Computed values

Calculations on a neutral Ag_i center in Ag3As in P63/mmc (24-atom supercell) with LDA yield a mean density of states in a window of roughly ±0.4 eV centred on E_F of 0.274 states/eV per atom. Calculations on a Ru_Fe center in bcc Fe (1/32 substitution) with PBE yield a mean density of states in a window of roughly ±0.4 eV centred on E_F of 0.943 states/eV per atom, a spin polarization around the Fermi energy of 27.95 %, a total spin moment m_s of the cell of 66.86 μ_B and a largest on-site spin moment of 2.217 μ_B.